Calculated properties

Task: estimate the DD-PBE0 result for In2O2ClBr (space group Pmm2).
Answer: calculated E_gap 4.26 eV